Calculated properties

We ran r²SCAN+U on LiMg7Mo16O32 in P1 and found that its net magnetization is 0.02 μB/atom. When Mn3Re2O10 in R-3m is calculated with r²SCAN+rVV10, the maximum on-site magnetic moment is 3.72 μ_B, the μ$_{0M}$ is 0.00 T and the energy of the lowest non-ferromagnetic order relative to the ferromagnetic state is -92 meV per magnetic atom. When trigonal Na$_{2}$Th$_{2}$In$_{2}$N (sodium thorium indium nitride) in P$\bar{3}$m1, trigonal is calculated with r²SCAN+rVV10, the net magnetization is 0.00 μB/atom. When a (0001) slab of rhombohedral Ti-Cr-Tc compound Ti$_{3}$Cr$_{2}$Tc$_{2}$ in R$\bar{3}$m, rhombohedral is calculated with r2SCAN, the surface energy γ is 2.41 J m⁻². We ran r2SCAN on a (0 0 1) slab of monoclinic Ru-Zn-Al compound Ru$_{15}$Zn$_{2}$Al in C2/m, monoclinic (slab: large) and found that its DFT-r2SCAN adsorption energy of atomic carbon is 3.95 eV, its DFT-r2SCAN adsorption energy of atomic oxygen is -0.55 eV and its carbon adsorption energy minus oxygen adsorption energy with the r2SCAN meta-GGA functional is 4.50 eV. We ran DD-r²SCANH with spin-orbit coupling on tetragonal CaPbS$_{2}$ (calcium lead sulfide) in I4$_{1}$/amd, tetragonal and found that its DD-r²SCANH E$_{g}$(min. direct) − E$_{g}$(fundamental) is 0.02 eV. We ran r2SCAN on hexagonal Th-Ni compound ThNi$_{3}$ in P6$_{3}$/mmc, hexagonal and found that its calculated band-gap energy is 0.00 eV. We ran r2SCAN on tetragonal Co-Au compound Co$_{8}$Au in I4/mmm, tetragonal and found that its crystallographic density D$_{x}$ is 10.65 g/cm³, its E$_{compound}$ − E$_{competing}$ phases is 91 meV atom⁻¹, its atomization energy per atom is 4.49 eV per atom and its Fermi-level density of states is 0.64 per eV per atom.